| Compound | Symmetry | Method | Result |
|---|---|---|---|
| V5Ru6Pd | Immm | r2SCAN meta-GGA | energy width of the spin-wave spectrum 442 meV; spin wave stiffness D 1570 meV Å²; exchange stiffness 6.0 pJ/m |
| MoNi4Pd | F-43m | r2SCAN meta-GGA | energy width of the spin-wave spectrum 278 meV |